Calculated properties

transition-state theory on HSE06-D3(BJ)//r2SCAN+rVV10 with a CCSD(T) cluster correction predicts that the reaction O-GaMe2* + glycol → O-GaMe(OCH2CH2OH)* + CH4 (co-reactant's ligand exchange; following O-H* + GaMe3 → O-GaMe2* + CH4; the grafted Ga is bonded to one O and one OH of the surface) on α-cristobalite SiO2(101) with 4.9 single silanols per nm² (1.63 nm² cell) (remark: r2SCAN+rVV10 missed its lab check on barriers) has a log10 of the rate constant of crossing the barrier in s⁻¹ (from the adsorbed state, 100 °C) of -6.4, a log10 of the rate constant of crossing the barrier in s⁻¹ (from the adsorbed state, 200 °C) of -2.5, a log10 of the rate constant of crossing the barrier in s⁻¹ (from the adsorbed state, 300 °C) of 0.0 and a log10 of the rate constant of crossing the barrier in s⁻¹ (from the adsorbed state, 400 °C) of 1.8. transition-state theory on r2SCAN+rVV10 predicts that the etch step (*Ge)(*GeH)2Ge(OH) + H2O(g) + NH3(g) → (*Ge)(*GeH)Ge(OH)2 + *GeH2 + NH3(g) (H2O breaking the Ge-Ge chain bond, with NH3 as the proton's relay) on Ge(110) with a single hydrogen atom chemisorbed on each first-layer germanium atom (1.36 nm² surface cell) (remark: this method missed its lab check on barriers) has a log10 of the rate constant of crossing the barrier in s⁻¹ (from the adsorbed state, 25 °C) of -19.2, a log10 of the rate constant of crossing the barrier in s⁻¹ (from the adsorbed state, 250 °C) of -6.1 and a log10 of the rate constant of crossing the barrier in s⁻¹ (from the adsorbed state, 600 °C) of 1.0.